With PBE0-D3(BJ)/SMD//B3LYP-D4, we obtain for the aqueous cleavage of the Si-N bond of Si(OH)3-NHSiH3 (a cluster model of silicon nitride) by OH⁻ (3 further explicit waters, etchant at 1 mol/L, an alternative to the lowest path found, associative path) (remark: this method missed its lab check; ωB97M-V's Si-N barriers are far below those from measured etch rates) a Gibbs energy barrier at 25 °C (largest rise from the reactants or any minimum reached first) of 63.5 kJ/mol.
Calculations on the H3PO4-facilitated rupture of the Si–N linkage Si(NH2)2-NH by H2O in a cyclic Si(NH2)2NH(SiH2NH)2 cluster model of silicon nitride under aqueous conditions (3 additional explicit waters, etchant concentration 1 mol/L, associative mechanism, alternative to the lowest-energy path located) with PBE0-D3(BJ)/SMD//B3LYP-D4 (remark: this method missed its lab check; ωB97M-V's Si-N barriers are far below those from measured etch rates) yield a Gibbs energy barrier at 25 °C (largest rise from the reactants or any minimum reached first) of 67.0 kJ/mol.
With ωB97M-V/C-PCM//B3LYP-D4, we obtain for aqueous Si–Si bond cleavage in Si(OH)3-SiH3 (a cluster model of silicon) by H2O with the assistance of HF (3 additional explicit waters, etchant concentration 1 mol/L, associative mechanism, alternative to the lowest-energy path located) (remark: this method missed its lab check; a structure keeps a stray imaginary mode) a Gibbs energy barrier at 25 °C (largest rise from the reactants or any minimum reached first) of 119.1 kJ/mol.
Calculations on the aqueous cleavage of the Si-O bond of Si(OSiH3)(OH)2-OSiH3 (a cluster model of SiO2) by HF (1 further explicit water, etchant at 1 mol/L, an alternative to the lowest path found, associative path) with ωB97M-V/C-PCM//B3LYP-D4 (remark: this method missed its lab check) yield a Gibbs energy barrier at 25 °C (largest rise from the reactants or any minimum reached first) of 93.2 kJ/mol.
With PBE0-D3(BJ)/SMD//B3LYP-D4, we obtain for the splitting of the germanium–hydrogen bond of GeH(SiH3)F–H (a cluster mimicking SiGe) by the HF2⁻ anion in water (3 additional explicit water molecules, 1 M etchant, associative mechanism) (remark: this method missed its lab check; ωB97M-V's barriers for Ge and SiGe are far above those from measured etch rates) a Gibbs energy barrier at 25 °C (largest rise from the reactants or any minimum reached first) of 115.4 kJ/mol and a log10 of the Eyring rate per bond in s⁻¹ (25 °C, 1 mol/L of etchant) of -7.4.
With PBE0-D3(BJ)/SMD//B3LYP-D4, we obtain for the Si–H cleavage reaction of Si(OH)F2-H with HF2⁻ in water (3 additional explicit water molecules, 1 M etchant, associative mechanism) (remark: this method missed its lab check) a Gibbs energy barrier at 25 °C (largest rise from the reactants or any minimum reached first, even off the path) of 45.8 kJ/mol and a log10 of the Eyring rate per bond in s⁻¹ (25 °C, 1 mol/L of etchant) of 4.8.
Calculations on the aqueous cleavage of the Si-O bond of Si(OH)-O at a corner of the prism Si6O9, on the edge between its two triangles, whose other corners bear H (a cluster model of SiO2) by H3PO4 (3 additional explicit waters, etchant concentration 1 mol/L, associative mechanism, alternative to the lowest-energy path located) with ωB97M-V/C-PCM//B3LYP-D4 (remark: this method missed its lab check) yield a Gibbs energy barrier at 25 °C (largest rise from the reactants or any minimum reached first) of 95.9 kJ/mol.
With PBE0-D3(BJ)/SMD//B3LYP-D4, we obtain for the Si–N bond-breaking step in wet etching of silicon nitride by aqueous HF in the presence of H3O⁺ (SiF-NH at one corner of a Si4(NH)6 cage cluster, H at the others) (associative reaction path, 1 M etchant as a preformed complex, 3 added explicit waters) (remark: this method missed its lab check; ωB97M-V's Si-N barriers are far below those from measured etch rates) a Gibbs energy barrier at 25 °C (largest rise from the reactants or any minimum reached first) of 15.9 kJ/mol and a log10 of the Eyring rate per bond in s⁻¹ (25 °C, 1 mol/L of preassociated etchant) of 10.0.
With PBE0-D3(BJ)/SMD//B3LYP-D4, we obtain for the aqueous cleavage of the Ga-As bond of Ga(OH)2(H2O)-AsH2 (a cluster model of GaAs) by OH⁻ (2 further explicit waters, etchant at 1 mol/L, hydrolysis) (remark: this method missed its lab check; the metal has fewer neighbors than in many solids, so may react far more easily than its film; the metal may hold too few waters; ωB97M-V's barriers on metals are below measured ones) a Gibbs energy barrier at 25 °C (largest rise from the reactants or any minimum reached first) of 90.9 kJ/mol and a log10 of the Eyring rate per bond in s⁻¹ (25 °C, 1 mol/L of etchant) of -3.1.
Calculations on Si–O bond cleavage in Si(OSiH3)2(OH)-OSiH3 (a cluster model of SiO2) by HF together with H3O⁺ in aqueous solution (associative reaction path, 1 M etchant as a preformed complex, 3 added explicit waters) with DLPNO-CCSD(T)/CBS//B3LYP-D4 plus ωB97M-V/SMD solvation (remark: this method missed its lab check) yield a Gibbs energy barrier at 25 °C (largest rise from the reactants or any minimum reached first) of 78.2 kJ/mol and a log10 of the Eyring rate per bond in s⁻¹ (25 °C, 1 mol/L of preassociated etchant) of -0.9.
With PBE0-D3(BJ)/SMD//B3LYP-D4, we obtain for the aqueous cleavage of the Si-N bond of Si(NHSiH3)2(OH)-NHSiH3 (a cluster model of silicon nitride) by water (helped by ethylenediamine) (3 further explicit waters, etchant at 1 mol/L, associative path) (remark: this method missed its lab check; ωB97M-V's Si-N barriers are far below those from measured etch rates) a Gibbs energy barrier at 25 °C (largest rise from the reactants or any minimum reached first) of 66.5 kJ/mol and a log10 of the Eyring rate per bond in s⁻¹ (25 °C, 1 mol/L of etchant) of 1.1.
With ωB97M-V/C-PCM//B3LYP-D4, we obtain for NH3-induced splitting of Si(OSiH3)2(OH)-OSiH3 (SiO2 model cluster) at its Si–O bond under aqueous conditions (3 additional explicit waters, etchant concentration 1 mol/L, associative mechanism, alternative to the lowest-energy path located) (remark: this method missed its lab check) a Gibbs energy barrier at 25 °C (largest rise from the reactants or any minimum reached first) of 125.1 kJ/mol.
With ωB97M-V/C-PCM//B3LYP-D4, we obtain for the aqueous cleavage of the Hf-O bond of Hf(OH)2F-OHf(OH)3 (a cluster model of HfO2) by acid hydrolysis with H3O⁺ (3 further explicit waters, etchant at 1 mol/L, hydrolysis) (remark: this method missed its lab check; the metal has fewer neighbors than in many solids, so may react far more easily than its film; the metal may hold too few waters; ωB97M-V's barriers on metals are below measured ones; forms with a further bridge, which can be much lower, were left out) a Gibbs energy barrier at 25 °C (largest rise from the reactants or any minimum reached first) of 70.7 kJ/mol and a log10 of the Eyring rate per bond in s⁻¹ (25 °C, 1 mol/L of etchant) of 0.4.
Calculations on Si–Si bond rupture in aqueous medium with NH2O⁻ as the etching species (silicon represented by the cluster SiH(SiH3)2–SiH3) (3 additional explicit waters, etchant concentration 1 mol/L, associative mechanism, alternative to the lowest-energy path located) with LC-ωPBE-D3(BJ)/SMD//B3LYP-D4 (remark: this method missed its lab check) yield a Gibbs energy barrier at 25 °C (largest rise from the reactants or any minimum reached first) of 91.5 kJ/mol.
Calculations on HF-induced Si–C bond rupture in Si(CH2SiH3)(OH)2-CH2SiH3 (a molecular model of SiC or SiCO) in aqueous media (3 extra explicit H2O, [etchant] = 1 M, direct, adduct-free alternative to the lowest pathway found) with PBE0-D3(BJ)/SMD//B3LYP-D4 (remark: this method missed its lab check; rough, as a constrained structure stands in for a saddle) yield a Gibbs energy barrier at 25 °C (largest rise from the reactants or any minimum reached first) of 165.8 kJ/mol.
Calculations on the hydrolytic scission of the Si–N linkage of Si(NHSiH3)2F-NHSiH3, a molecular model of silicon nitride, facilitated by 1,2-diaminoethane in aqueous medium (1 M etchant plus 3 more explicit water molecules, associative channel, second alternative to the lowest channel identified) with ωB97M-V/SMD//B3LYP-D4 (remark: this method missed its lab check; ωB97M-V's Si-N barriers are far below those from measured etch rates) yield a Gibbs energy barrier at 25 °C (largest rise from the reactants or any minimum reached first) of 46.0 kJ/mol.
Calculations on the aqueous cleavage of the Si-C bond of Si(OH)3-CH3 (a cluster model of a low-k organosilicate) by two HF (3 further explicit waters, etchant at 1 mol/L, its parts already together, an alternative to the lowest path found, dissociative path) with DLPNO-CCSD(T)/CBS//B3LYP-D4 plus ωB97M-V/SMD solvation (remark: this method missed its lab check; rough, as a constrained structure stands in for a saddle) yield a Gibbs energy barrier at 25 °C (largest rise from the reactants or any minimum reached first) of 183.6 kJ/mol.
With LC-ωPBE-D3(BJ)/SMD//B3LYP-D4, we obtain for the aqueous cleavage of the Si-O bond of Si(OH)3-OSiF3 (a cluster model of SiO2) by HF (3 further explicit waters, etchant at 1 mol/L, associative path) (remark: this method missed its lab check) a Gibbs energy barrier at 25 °C (largest rise from the reactants or any minimum reached first) of 47.1 kJ/mol and a log10 of the Eyring rate per bond in s⁻¹ (25 °C, 1 mol/L of etchant) of 4.5.
With LC-ωPBE-D3(BJ)/SMD//B3LYP-D4, we obtain for the aqueous cleavage of the Ga-O bond of Ga(OH)2(H2O)-OZn(OH)(H2O)2 (a cluster model of an oxide of In, Ga, Zn or Sn, such as IGZO or ITO) by OH⁻ (hydrolysis in 1 M etchant with 3 extra explicit solvent waters) (remark: this method missed its lab check; the metal has fewer neighbors than in many solids, so may react far more easily than its film; the metal may hold too few waters; ωB97M-V's barriers on metals are below measured ones; forms with a further bridge, which can be much lower, were left out) a Gibbs energy barrier at 25 °C (largest rise from the reactants or any minimum reached first) of 40.0 kJ/mol and a log10 of the Eyring rate per bond in s⁻¹ (25 °C, 1 mol/L of etchant) of 5.8.
Calculations on H3PO4-induced splitting of In(OH)2(H2O)-SbH2 (InSb model cluster) at its In–Sb bond under aqueous conditions (pathway with the entering group first bound to the metal, at 1 M etchant with 3 more explicit waters) with ωB97M-V/SMD//B3LYP-D4 (remark: this method missed its lab check; the metal has fewer neighbors than in many solids, so may react far more easily than its film; the metal may hold too few waters; ωB97M-V's barriers on metals are below measured ones) yield a Gibbs energy barrier at 25 °C (largest rise from the reactants or any minimum reached first) of 121.2 kJ/mol and a log10 of the Eyring rate per bond in s⁻¹ (25 °C, 1 mol/L of etchant) of -8.4.
Calculations on the cleavage of the Ge-H bond in GeH(GeH3)2-H (Ge cluster model) by aqueous HF2⁻ (no further explicit waters, etchant at 1 mol/L, direct path with no adduct) with PBE0-D3(BJ)/SMD//B3LYP-D4 (remark: this method missed its lab check; with so few waters the separated reactants lie too high, so the etchant seems too reactive; ωB97M-V's barriers for Ge and SiGe are far above those from measured etch rates) yield a Gibbs energy barrier at 25 °C (largest rise from the reactants or any minimum reached first) of 124.6 kJ/mol and a log10 of the Eyring rate per bond in s⁻¹ (25 °C, 1 mol/L of etchant) of -9.0.
Calculations on Si–Si bond cleavage in the SiGe cluster model SiH2(OH)-Si(GeH3)3 by HF2⁻ in aqueous solution (3 additional explicit water molecules, 1 M etchant, associative mechanism) with LC-ωPBE-D3(BJ)/SMD//B3LYP-D4 (remark: this method missed its lab check) yield a Gibbs energy barrier at 25 °C (largest rise from the reactants or any minimum reached first) of 65.6 kJ/mol and a log10 of the Eyring rate per bond in s⁻¹ (25 °C, 1 mol/L of etchant) of 1.3.
With r2SCAN-D4/SMD//B3LYP-D4, we obtain for the aqueous cleavage of the Si-O bond of Si(OSi(OH)3)(OH)2-OSi(OH)3 (a cluster model of SiO2) by HF2⁻ (3 additional explicit water molecules, 1 M etchant, associative mechanism) (remark: this method missed its lab check) a Gibbs energy barrier at 25 °C (largest rise from the reactants or any minimum reached first) of 42.0 kJ/mol and a log10 of the Eyring rate per bond in s⁻¹ (25 °C, 1 mol/L of etchant) of 5.4.
Calculations on the Si-N cleavage reaction in the SiN_x wet etch by aqueous HCl (model cluster Si(NH2)3-NHSiH3) (3 extra waters included explicitly, relative to the preassociated etchant at 1 M, direct path without adduct, other than the lowest found) with PBE0-D3(BJ)/SMD//B3LYP-D4 (remark: this method missed its lab check; ωB97M-V's Si-N barriers are far below those from measured etch rates) yield a Gibbs energy barrier at 25 °C (largest rise from the reactants or any minimum reached first) of 134.7 kJ/mol.
Calculations on the silicon nitride wet-etch step in which two HF molecules cleave the Si-N bond of the model cluster Si(NH2)2(OH)-NHSiH3 in water (extra explicit H2O: 3, etchant: 1 mol/L, preassociated, mechanism: associative, path: alternative to lowest found) with r2SCAN-D4/SMD//B3LYP-D4 (remark: this method missed its lab check; ωB97M-V's Si-N barriers are far below those from measured etch rates) yield a Gibbs energy barrier at 25 °C (largest rise from the reactants or any minimum reached first) of 52.7 kJ/mol.
With PBE0-D3(BJ)/SMD//B3LYP-D4, we obtain for the aqueous cleavage of the Si-Si bond of SiH(OH)2-SiH3 (a cluster model of silicon) by HF (3 further explicit waters, etchant at 1 mol/L, an alternative to the lowest path found, associative path) (remark: this method missed its lab check) a Gibbs energy barrier at 25 °C (largest rise from the reactants or any minimum reached first) of 76.9 kJ/mol.
With ωB97M-V/SMD//B3LYP-D4, we obtain for the aqueous oxidation of the Ga-P bond of Ga(OH)2(H2O)-PH2 (a cluster model of GaP) by Br2 (3 further explicit waters, etchant at 1 mol/L, multistep oxidation) (remark: this method missed its lab check; rough, as its top isn't a saddle; the metal has fewer neighbors than in many solids, so may react far more easily than its film; the metal may hold too few waters; ωB97M-V's barriers on metals are below measured ones) a Gibbs energy barrier at 25 °C (largest rise from the reactants or any minimum reached first) of 10.1 kJ/mol and a log10 of the Eyring rate per bond in s⁻¹ (25 °C, 1 mol/L of etchant) of 11.0.
Calculations on the aqueous cleavage of the B-O bond of [B(OH)2(OOH)-OH]⁻ by H2O2 (keeping its O-O bond) (3 further explicit waters, etchant at 1 mol/L, an alternative to the lowest path found, dissociative path) with ωB97M-V/C-PCM//B3LYP-D4 (remark: this method missed its lab check) yield a Gibbs energy barrier at 25 °C (largest rise from the reactants or any minimum reached first) of 54.6 kJ/mol.
With ωB97M-V/C-PCM//B3LYP-D4, we obtain for HBr-induced splitting of GaCl2(H2O)-AsH2 (GaAs model cluster) at its Ga–As bond under aqueous conditions (microsolvated by 3 additional H2O, c(preassociated etchant) = 1 mol/L, entering ligand first adds to the metal center) (remark: this method missed its lab check; the metal has fewer neighbors than in many solids, so may react far more easily than its film; the metal may hold too few waters; ωB97M-V's barriers on metals are below measured ones) a Gibbs energy barrier at 25 °C (largest rise from the reactants or any minimum reached first) of 56.3 kJ/mol and a log10 of the Eyring rate per bond in s⁻¹ (25 °C, 1 mol/L of preassociated etchant) of 2.9.
Calculations on the aqueous cleavage of the Si-N bond of Si(NHSiH3)2(OH)-NHSiH3 (a cluster model of silicon nitride) by water (helped by HF) (3 further explicit waters, etchant at 1 mol/L, associative path) with LC-ωPBE-D3(BJ)/SMD//B3LYP-D4 (remark: this method missed its lab check; ωB97M-V's Si-N barriers are far below those from measured etch rates) yield a Gibbs energy barrier at 25 °C (largest rise from the reactants or any minimum reached first) of 65.2 kJ/mol and a log10 of the Eyring rate per bond in s⁻¹ (25 °C, 1 mol/L of etchant) of 1.4.
With r2SCAN-D4/SMD//B3LYP-D4, we obtain for the aqueous cleavage of the Si-O bond of Si(OH)2-O in the ring Si(OH)2O(Si(OH)2O) (a cluster model of strained SiO2) by water (helped by H3PO4) (3 further explicit waters, etchant at 1 mol/L, associative path) (remark: this method missed its lab check) a Gibbs energy barrier at 25 °C (largest rise from the reactants or any minimum reached first) of 20.6 kJ/mol and a log10 of the Eyring rate per bond in s⁻¹ (25 °C, 1 mol/L of etchant) of 9.2.
Calculations on breaking of the Si–Ge bond in the SiGe model compound Si(GeH3)(OH)2-GeH3 by the HO2⁻ ion (its O–O bond remaining unbroken) under aqueous conditions (3 additional explicit water molecules, 1 M etchant, associative mechanism) with PBE0-D3(BJ)/SMD//B3LYP-D4 (remark: this method missed its lab check; ωB97M-V's barriers for Ge and SiGe are far above those from measured etch rates) yield a Gibbs energy barrier at 25 °C (largest rise from the reactants or any minimum reached first) of 45.7 kJ/mol and a log10 of the Eyring rate per bond in s⁻¹ (25 °C, 1 mol/L of etchant) of 4.8.